{"compound": "Pt5Ta", "space_group": "C2/m, no. 12", "system": "+3% biaxial strain in the (001) plane", "method": "DFT-r2SCAN", "density of states within about 0.2 eV of the Fermi energy [states/eV per atom]": 0.624, "E(ε) − E(0) [meV/atom]": 27.87, "direction-averaged in-plane stress σip (positive for tension) [GPa]": 9.279}
{"compound": "PtTe", "space_group": "R-3m", "system": "+1.2% uniaxial strain along [1-100]", "method": "r2SCAN+rVV10", "density of states within about 0.2 eV of the Fermi energy [states/eV per atom]": 0.443, "⟨vF⟩ [10⁵ m/s]": 8.304}
{"compound": "Sn3S2Se2Te2", "space_group": "P3m1, no. 156", "method": "vdW-DF-cx", "density of states within about 0.2 eV of the Fermi energy [states/eV per atom]": 0.247}
{"compound": "CuPt4", "space_group": "I4/m, no. 87", "method": "DFT-PBEsol", "density of states within about 0.2 eV of the Fermi energy [states/eV per atom]": 1.260, "shear modulus (VRH average) [GPa]": 71.84, "polycrystalline Young's modulus (Hill) [GPa]": 197.6, "elastic stiffness c11 [GPa]": 338.6, "elastic stiffness c12 [GPa]": 216.3, "elastic stiffness c13 [GPa]": 237.3}
{"compound": "Ta2ZrWC2", "space_group": "P3m1", "system": "on the lattice of Ta2NbWC2", "method": "MS-B86bl", "density of states within about 0.2 eV of the Fermi energy [states/eV per atom]": 0.274}
{"compound": "CdNaP", "space_group": "P-6m2, no. 187", "method": "WC", "density of states within about 0.2 eV of the Fermi energy [states/eV per atom]": 0.041}
{"compound": "CuSr2Si", "space_group": "R3m, no. 160", "method": "DFT-r2SCAN", "density of states within about 0.2 eV of the Fermi energy [states/eV per atom]": 0.667, "directionally averaged bare plasma frequency [eV]": 2.914, "basal-plane Drude plasma energy ħω_p [eV]": 3.545, "ωp ∥ c [eV]": 0.588, "direction-averaged resistivity scaling figure of merit (ρ0λ) [10⁻¹⁶ Ω m²]": 25.12, "basal-plane ρλ [10⁻¹⁶ Ω m²]": 17.30}
{"compound": "ordered Si0.5Ge0.125Sn0.375", "space_group": "Cmm2, no. 35", "system": "+1.5% biaxial strain in the (001) plane", "method": "DFT-r2SCAN", "density of states within about 0.2 eV of the Fermi energy [states/eV per atom]": 0.013, "E(ε) − E(0) [meV/atom]": 4.194, "direction-averaged in-plane stress σip (positive for tension) [GPa]": 1.718}
{"compound": "Al2C3", "space_group": "C2/m", "system": "on the lattice of Mg2C3", "method": "DFT-r2SCAN", "density of states within about 0.2 eV of the Fermi energy [states/eV per atom]": 0.286}
{"compound": "Al5Nb", "space_group": "Amm2, no. 38", "method": "WC", "density of states within about 0.2 eV of the Fermi energy [states/eV per atom]": 0.389}
{"compound": "Pd2AgCu3", "space_group": "P4/mmm", "method": "DFT-r2SCAN", "density of states within about 0.2 eV of the Fermi energy [states/eV per atom]": 0.228}
{"compound": "Al2Ti", "space_group": "P2_1/m, no. 11", "method": "DFT-HSE06", "density of states within about 0.2 eV of the Fermi energy [states/eV per atom]": 0.441}
{"compound": "B4N3As", "space_group": "P3m1, no. 156", "system": "+2.4% biaxial strain in the (0001) plane", "method": "DFT-r2SCAN", "density of states within about 0.2 eV of the Fermi energy [states/eV per atom]": 0.099, "E(ε) − E(0) [meV/atom]": 9.989, "direction-averaged in-plane stress σip (positive for tension) [GPa]": 9.963}
{"compound": "Ni2AuGa", "space_group": "Fm-3m", "method": "DFT-PBEsol", "density of states within about 0.2 eV of the Fermi energy [states/eV per atom]": 0.574, "⟨vF⟩ [10⁵ m/s]": 5.476}
{"compound": "Mo2V5", "space_group": "R-3m, no. 166", "system": "on the lattice of Nb5Mo2", "method": "DFT-PBEsol", "density of states within about 0.2 eV of the Fermi energy [states/eV per atom]": 1.520}
{"compound": "Ni4TiSc", "space_group": "F-43m, no. 216", "method": "LDA (VWN)", "density of states within about 0.2 eV of the Fermi energy [states/eV per atom]": 0.951}
{"compound": "Ga3ZnCa", "space_group": "I-4m2, no. 119", "method": "DFT-HSE06", "density of states within about 0.2 eV of the Fermi energy [states/eV per atom]": 0.168}
{"compound": "La2SbSe", "space_group": "P4/mmm", "method": "DFT-PBEsol", "density of states within about 0.2 eV of the Fermi energy [states/eV per atom]": 0.441, "⟨vF⟩ [10⁵ m/s]": 5.958, "shear modulus (VRH average) [GPa]": 35.06, "polycrystalline Young's modulus (Hill) [GPa]": 89.27, "elastic stiffness c11 [GPa]": 109.2, "elastic stiffness c12 [GPa]": 70.01}
{"compound": "Cr3V2", "space_group": "I4/mmm, no. 139", "system": "-0.5% biaxial strain in the (110) plane", "method": "DFT-HSE06", "density of states within about 0.2 eV of the Fermi energy [states/eV per atom]": 0.521, "E(ε) − E(0) [meV/atom]": 0.510, "direction-averaged in-plane stress σip (positive for tension) [GPa]": -1.397}
{"compound": "CuRu2W", "space_group": "P4/mmm, no. 123", "method": "DFT-HSE06", "density of states within about 0.2 eV of the Fermi energy [states/eV per atom]": 0.909, "⟨vF⟩ [10⁵ m/s]": 4.618}
{"compound": "Cu3AsTe4", "space_group": "P-43m, no. 215", "system": "at 0.5 GPa", "method": "DFT-r2SCAN", "density of states within about 0.2 eV of the Fermi energy [states/eV per atom]": 0.420}
{"compound": "Mn2Ge", "space_group": "P6_3/mmc, no. 194", "system": "-1% biaxial strain in the (0001) plane", "method": "OFR2", "density of states within about 0.2 eV of the Fermi energy [states/eV per atom]": 0.737, "DOS spin polarization near EF [%]": -15.85, "maximum local spin moment [μB]": 2.606, "E(ε) − E(0) [meV/atom]": 3.971, "direction-averaged in-plane stress σip (positive for tension) [GPa]": -4.673}
{"compound": "InAg5", "space_group": "R32, no. 155", "method": "DFT-HSE06", "density of states within about 0.2 eV of the Fermi energy [states/eV per atom]": 0.244}
{"compound": "Ta2WIr", "space_group": "Fm-3m", "method": "LDA (VWN)", "remark": "doubtful", "density of states within about 0.2 eV of the Fermi energy [states/eV per atom]": 0.713, "⟨vF⟩ [10⁵ m/s]": 4.200}
{"compound": "Lu2N", "space_group": "I4_1/amd, no. 141", "method": "DFT-r2SCAN", "density of states within about 0.2 eV of the Fermi energy [states/eV per atom]": 0.844}
{"compound": "BaAsF", "space_group": "Cmcm, no. 63", "system": "+2% biaxial strain in the (001) plane", "method": "DFT-PBEsol", "remark": "doubtful", "density of states within about 0.2 eV of the Fermi energy [states/eV per atom]": 0.167}
{"compound": "Sn2Pd3Sc2", "space_group": "R3m, no. 160", "method": "DFT (LDA)", "density of states within about 0.2 eV of the Fermi energy [states/eV per atom]": 0.672}
{"compound": "Sn3C6Si", "space_group": "R3m", "method": "DFT-HSE06", "density of states within about 0.2 eV of the Fermi energy [states/eV per atom]": 0.074}
{"compound": "ZnInPt2", "space_group": "Pmmm, no. 47", "method": "DFT-r2SCAN", "density of states within about 0.2 eV of the Fermi energy [states/eV per atom]": 0.252, "directionally averaged bare plasma frequency [eV]": 6.892, "direction-averaged resistivity scaling figure of merit (ρ0λ) [10⁻¹⁶ Ω m²]": 12.52}
{"compound": "Ga3PtSc2", "space_group": "P3m1, no. 156", "method": "DFT-HSE06", "density of states within about 0.2 eV of the Fermi energy [states/eV per atom]": 0.417, "shear modulus (VRH average) [GPa]": 47.38, "polycrystalline Young's modulus (Hill) [GPa]": 122.4, "elastic stiffness c11 [GPa]": 184.0, "elastic stiffness c12 [GPa]": 98.85, "elastic stiffness c13 [GPa]": 69.90}
{"compound": "VZr2C3", "space_group": "I4/mmm, no. 139", "method": "DFT-HSE06", "density of states within about 0.2 eV of the Fermi energy [states/eV per atom]": 0.285}
{"compound": "La2CoSn", "space_group": "R3m", "system": "+1.6% biaxial strain in the (11-20) plane", "method": "DFT-HSE06", "density of states within about 0.2 eV of the Fermi energy [states/eV per atom]": 0.840, "⟨vF⟩ [10⁵ m/s]": 2.170, "E(ε) − E(0) [meV/atom]": 1.797, "direction-averaged in-plane stress σip (positive for tension) [GPa]": 0.615}